Computed values

r2SCAN molecular dynamics gives one impact of a neutral 35 eV Ar atom on free monolayer of h-BN (incident along the normal, aimed at a point 0.1 Å from the middle of the widest gap between the top atoms, on a line that passes 1.35 Å from N at the top and 1.38 Å from B at the top, slab at 0 K, depths below the host's highest atom, negative above it) (remark: one trajectory, not a mean) a projectile–nearest-atom separation at 66.9 fs of 2.81 Å, a projectile–nearest-atom separation at 92.5 fs of 2.83 Å and a projectile–nearest-atom separation at 114.2 fs of 3.33 Å. BEEF-vdW on rev-vdW-DF2 geometries predicts that an ordered monolayer of the phosphonic acid C18H39O3P (R-PO(OH)2 → RPO3* + H2, R = octadecyl) on pristine (110) facet of Ta (packing density 4.35 molecules/nm², 1 per supercell) (remark: not checked against measurements) has a reaction energy per molecule relative to the uncoated surface and gas-phase molecules (negative = favorable) of -4.82 eV and a bare-substrate work function of 5.01 eV. DFT-r2SCAN predicts that O-doped wurtzite AlN with O on 6.25% of anion sites and charge-compensating vacancies on 2.08% of cation sites ((0001) film at -2% biaxial strain, Al47N45O3 cell, uniform polarization reversal through the layered hexagonal structure) (remark: the same calculation in r2SCAN+rVV10 missed its lab check; real films switch at far lower fields) has a forward-switching intrinsic Ec, from the steepest gradient of the energy–polarization path of 45.9 MV/cm and an intrinsic coercive field for backward switching, from the steepest slope of the energy path of 46.0 MV/cm. RPBE predicts that the SiO₂/Si(001) interface with a Si dangling bond backed by two Si and one O (model 3) (0.7 Å into the Si from interface 2, total charge 0, reaction: Si-H + H′2 → Si-H′ + HH′) (remark: one path at one site in one model; the products have a lower arrangement; the same calculation in HSE06 missed its lab check) has an energy of the final configuration relative to an isolated uncharged passivated centre and one H₂ molecule in vacuum of 1.10 eV. RPBE//rev-vdW-DF2 predicts that the reaction Zr(CH3)Cp2Cl* + H* → ZrCp2Cl* + CH4* on Al-terminated D023-ZrAl3(110) (remark: a lower minimum lies just before the saddle) has an energy barrier measured from the isolated adsorbed reactants of 0.90 eV. r2SCAN+rVV10 gives ZnEt2 adsorbed on Ge(100)-(2×1), with one SH and one H on each dimer, and every SH on the same side of the row (coverage 0.78 per nm², intact) (remark: at best metastable, as a reacted form is lower in r2SCAN+rVV10) a net charge of the adsorbed species by Bader partitioning of -0.03 e and a change in vacuum level on adsorption of 0.04 eV. r2SCAN+rVV10 predicts that the etch step (*N)2(*NH)TiF + HCl(g) → (*N)2TiClF···*NH2 (HCl adding across the Ti-N back bond (to *NH); Ti in place of the reacting Si atom) on NH₂/NH-terminated β-Si₃N₄(0001) (6.0 NH₂/nm², 6.0 NH/nm²) (supercell cross-section 1.50 nm²) has a HOMO level of the slab before the etch step (E_vac = 0) of -4.51 eV, an E_LUMO (slab, before reaction, vs. vacuum) of -1.59 eV, a highest occupied orbital energy ε_HOMO of the slab relative to E_vac (post-step, any volatile product removed) of -5.09 eV and a lowest unoccupied energy level of the slab relative to vacuum after the reaction step and removal of any gaseous product of -2.70 eV. PBEsol ΔSCF on HSE06 geometries predicts that a Ga atom (bonded to 3 O at 1.80 to 1.94 Å and 1 N at 1.85 Å; bonded to the added N; 0.7 Å into the amorphous InGaZnO4 from the interface) at an O vacancy with 2 N in place of 2 O beside it (charge +2; 0.8 Å into the amorphous InGaZnO4 from the interface) in a stack of amorphous Al₂O₃ film on amorphous InGaZnO₄ (remark: atoms' shifts narrowly missed their lab check; one small model of the interface; includes a wider rearrangement of the stack) has a change in the same atom's Ga 2p binding energy on introducing the defect of 0.67 eV, a ΔEB^initial(Ga 2p) vs. the same atom without the defect of 0.93 eV and a final-state component of the Ga 2p CLS vs. the same atom in the defect-free cell of -0.26 eV. DFT-HSE06 predicts that strontium at the yttrium position (SrY) in Al₃YN₄ (Cm) (ordered alloy) (remark: the host's gap may be too narrow; not checked against measurements) has a (−1/0) acceptor level above the valence band of 1.06 eV and a (−1/0) acceptor level below the conduction band of 2.67 eV. r2SCAN on HSE06 geometries predicts that strontium at the hafnium position (SrHf) in o-HfO₂ (Pca2₁) (charge -1, spin 1/2, about C1 symmetry, nucleus: Hf with 7 O at 2.04 to 2.25 Å, 3.11 Å from the atom with the most spin) (remark: this charge is never the stable one; the electron may be partly the host's own; the isotropic part lacks core polarization) has an A_iso(¹⁷⁷Hf) of -6.51 MHz and an axial part (A∥ − A_iso)/2 of the ¹⁷⁷Hf hyperfine tensor of -0.29 MHz. HSE06-D3//r2SCAN+rVV10 gives MoO₂Cl₂ on clean, adsorbate-free zinc-blende ZnS(110) (molecular adsorption, coverage 0.82 nm⁻²) (remark: the same calculation in r2SCAN+rVV10 missed its lab check) an adsorption energy E_ads (negative = exothermic) of -1.33 eV. ωB97M-V//ωB97X-D3(BJ) predicts that the gas-phase dissociation NbCl5(NCMe)⁺ → NbCl5⁺ + MeCN (NCMe: acetonitrile) (remark: not checked against measurements) has a 0 K dissociation energy of 1.62 eV. optB88-vdW//rev-vdW-DF2 predicts that the reaction Al(CH3)3* → Al(CH3)2* + CH3* on Rh(111) precovered with 1.3 hfac per nm² (1.57 nm² cell, hfac: hexafluoroacetylacetonate) (remark: the same calculation in rev-vdW-DF2 missed its lab check on clean surfaces' barriers) has an energy of the activated complex relative to the reactant in the gas phase of -2.30 eV. RPBE//rev-vdW-DF2 predicts that the reaction SiCl4* → SiCl3* + Cl* on Si-terminated MnP-type RhSi(011) (axes b < a < c) precovered with 3.8 CH2CHCH2 per nm² (cell cross-section 1.58 nm^2) (remark: the layer rearranges into a lower form than its reference; counts from the reactant's rearranged layer; the top may be too high, as its layer is in a higher form than the reactant's; the barrier may be too low, as DFT didn't follow the whole path; the reactant is unbound in this method, so this means little) has a reaction barrier measured from the adsorbed reactant of 2.85 eV. DD-r2SCAN gives a carbon–phosphorus defect pair (Cᵢ–P_C) in 4H-SiC (C(h) site, total magnetization 0 μ_B (q = +1) and 1 μ_B (q = 0)) (remark: may be a broken-symmetry spin state; it has rearranged away from the named sites; the carrier moves to other atoms on the way, and a lower barrier may exist; such barriers missed their lab check, and real ones can be far lower) a height of the crossing point above the initial-state minimum in the configuration coordinate diagram, hole capture at q = 0 of 1.31 eV. r2SCAN ΔSCF on r2SCAN+rVV10 geometries predicts that a C atom (in C5H16NSi, which has no bond to the surface; bonded to 3 H and N; C-N 1.49 Å) of reacted SiMe3(NMe2) (turned into C5H16NSi (with H from the slab, with no bond to the surface)) on amorphous Ta₂O₅ with 4.7 OH groups/nm² (surface coverage 0.79 nm⁻²) (remark: not checked against measurements; one small patch, and a learned potential made the glass; the surface is metastable, as it has a lower form; other products may be lower) has a XPS chemical shift of C 1s with respect to C bonded to 3 H and one N in gaseous (dimethylamino)trimethylsilane of -0.12 eV, an initial-state component of the C 1s chemical shift with respect to C with one N and 3 H neighbours in N,N-dimethyltrimethylsilylamine vapour of 1.01 eV and a screening part of the carbon 1s core-level shift measured from C with 3 H and one N as bonded neighbours in SiMe3(NMe2) vapour of -1.13 eV. DFT-HSE06 gives near-interfacial V_O defect with one N atom added, a-HfO₂ on a-SiO₂ (at a depth of 1.5 Å in amorphous SiO₂ from interface 1) (remark: one site in one model; this method missed its lab check) a Fermi-contact term A_iso for N-14, atom of highest spin density, q = 0 of 27.7 MHz. RPBE//rev-vdW-DF2 predicts that adsorbed NH₃ on Ir(111) (cyclopentadienyl precoverage 1.2 nm⁻²) (cell cross-section 1.61 nm^2) (remark: the same calculation in rev-vdW-DF2 missed its lab check on clean surfaces; the clean surface's cell may differ in width) has a coverage-induced change in adsorption energy from the clean surface (positive if weaker) of 0.28 eV. DFT-r2SCAN predicts that N on O's site in bixbyite In2O3 (Ia-3) (charge +3, C1 symmetry, atom: the defect's N, with 1 O and 1 In as neighbours) has an ωE (stiffest axis, all other atoms clamped) of 993 cm^-1, a ν̃_E (intermediate-stiffness axis, all other atoms fixed) of 337 cm^-1 and a lowest principal Einstein frequency of the atom with the rest of the lattice held fixed of 221 cm^-1. DFT-r2SCAN predicts that a near-interface Ge dangling bond with two Si and one Ge back-bonds at SiO₂ on strain-relaxed Si₀.₅Ge₀.₅(001) (1.4 Å into the Si0.5Ge0.5 from interface 1, total charge 0, reaction: Ge• + HF → Ge-F + H) (remark: one path at one site in one model; the released atom ends up bonded, not free; only H's modes are counted; not checked against measurements) has a ΔE_ZPE‡ (forward, H) of -0.199 eV, a ΔE_ZPE‡ (forward, D) of -0.141 eV, a zero-point correction to the reverse barrier with hydrogen of -0.106 eV, a zero-point energy correction to the reverse barrier for deuterium of -0.075 eV, a zero-point energy of the products minus that of the reactants, with hydrogen of -0.092 eV and a ΔZPE of reaction for D of -0.065 eV. RPBE//r2SCAN+rVV10 predicts that the reaction GaCH3(g) + H* → GaH(CH3)* (insertion in a surface bond) at a surface N atom on hydrogen-covered AlN(0001̄) (0.75 ML H coverage, 1.00 nm² surface cell) (remark: not checked against measurements) has an Ea from the adsorbed state of 1.05 eV, a TS energy vs. separated reactants of 0.62 eV and a reverse reaction barrier of 1.23 eV. r2SCAN+rVV10 gives antipolar orthorhombic (Pbca) HfO2 with Ca on 3.12% of the cation sites and Mo on 3.12% of the cation sites (stress-free, one quasi-random Hf30CaMoO64 cell) a volume per cation of 32.94 Å3. TASK gives an N vacancy with added F near the interface of h-BN on monolayer MoS2 (1.8 Å into the h-BN from interface 1) (remark: one site in one model; a metastable level in HSE06; includes a wider rearrangement of the stack; its depth differs with its charge; the same calculation in HSE06 missed its lab check) a CTL (+1/0) referenced to the VBM of single-layer MoS₂ of 0.59 eV. DD-r2SCAN predicts that a vacancy of Si next to interstitial H in alpha-quartz SiO2 (P3221) (net spin 0 μB at charge -1 and 1 μB at charge -2) (remark: a lower electronic state was found; one charge is never the lowest (negative U); one vibration describes it poorly; such barriers missed their lab check, and real ones can be far lower) has a ΔEb for electron capture, q = -1 (classical, from potential energy curves along the configuration coordinate) of 0.06 eV and an electron capture barrier from Marcus theory (initial charge state -1) of 0.00 eV. HISS gives chromium at the titanium position (CrTi) in antiferrodistortive TiSrO₃ (net magnetization 1 μB (q = +1), 2 μB (q = 0)) (remark: the carrier changes its orbital on the way; depends on the cell's size; may include a distortion of the host itself; such barriers missed their lab check, and real ones can be far lower) a ΔEb for electron capture, q = +1 (classical, from potential energy curves along the configuration coordinate) of 0.79 eV, an electron capture barrier from Marcus theory (initial charge state +1) of 0.68 eV and an Eb (Marcus), hole capture, q = 0 of 0.03 eV. HSE06-D3(BJ)//r2SCAN+rVV10 predicts that the etch step HF(g) → F (on 1 Zr) + H (on 1 O) (HF splitting its H-F bond, starting over Zr and O) on fluorinated monoclinic ZrO2(001), with 7.5 bridging F per nm² (supercell cross-section 1.07 nm²) has a theoretical band gap of the thin slab before the reaction step, including surface states of 5.55 eV, a HOMO level of the slab before the etch step (E_vac = 0) of -8.92 eV, an E_LUMO (slab, before reaction, vs. vacuum) of -3.36 eV and a theoretical Eg of the thin slab with adsorbed products, surface states included of 5.54 eV. rev-vdW-DF2 predicts that I loss from SiH₃I* to give SiH₃* and I* on the Si-terminated (210) facet of HfSi (axis convention b < c < a) (remark: this method missed its lab check; it probably has a faster way to split; no saddle was found on the path) has an energy barrier of the proposed pathway from the adsorbed reactant of 0.00 eV and an apparent activation energy along the proposed path, relative to the reactant in the gas phase of -1.96 eV. r2SCAN ΔSCF on r2SCAN+rVV10 geometries gives an N atom (in H3N2; bonded to 2 H and N, and to Ga of the surface) of the adsorbed product of the step N2H4 → NHNH2* + H* (N2H4 dissociates at a bond to H) on bare GaAs (110) substrate (surface coverage 0.74 nm⁻²) (remark: its lab check passed, but had no case like this; the product may have lower forms) a N 1s BE (vs. E_vac of the adsorbate-free surface, one-point calibration to experiment) of 405.29 eV. TASK gives C on Ga's site with added H near the interface of Si3N4 on the polar faces of GaN (depth 0.5 Å in the GaN, Ga-polar (0001) face against Si₃N₄, interface 1) (remark: one site in one model; one charge is only metastable; includes a wider rearrangement of the stack; the same calculation in HSE06 missed its lab check) a thermodynamic charge-state transition energy (-1/-2) from the valence band top of GaN of 3.22 eV. BEEF-vdW on rev-vdW-DF2 geometries gives an ordered monolayer of the carboxylic acid C8H8O2 (R-COOH → RCOO* + H*, R = benzyl, H* on a surface anion) on clean (101) facet of anatase-phase TiO₂ (packing density 5.17 molecules/nm², 2 per supercell) (remark: this kind of calculation missed its lab check; such changes were mostly too negative) a WF shift vs. uncoated substrate (flat-band vacuum-level step) of -0.71 eV. DD-PBE0 predicts that interstitial O in a non-crystalline In-Ga-Zn mixed oxide (In:Ga:Zn = 2:1:2 by moles of metal) (remark: a learned potential made the glass; not checked against measurements; it may sooner change its charge at some sites; a lower hop is often missed) has a standard deviation over sites of the lowest single-hop barrier (charge -2, the spare oxide ion moves on) of 0.25 eV. ωB97M-V/SMD//B3LYP-D4 predicts that Ge–H bond oxidation in GeH(GeH₃)₂-H (germanium cluster model) by aqueous Cl₂ (etchant conc. 1 M, single-step oxidation, 3 added explicit H₂O) (remark: this method missed its lab check; rough, as its top isn't a saddle; ωB97M-V's barriers for Ge and SiGe are far above those from measured etch rates) has a gas-phase electronic contribution to ΔG‡ at 25 °C of 8.7 kJ mol⁻¹, a solvation contribution to the Gibbs free energy of activation (implicit solvent, 25 °C) of -29.5 kJ mol⁻¹, a ΔZPE term of the free-energy barrier ΔG‡ at 25 °C of -1.4 kJ mol⁻¹, a thermal enthalpy contribution to the Gibbs free energy of activation at 25 °C of 5.1 kJ mol⁻¹ and a ΔG‡ − ΔH‡ at 25 °C (entropic term, −TΔS‡) of 40.9 kJ mol⁻¹.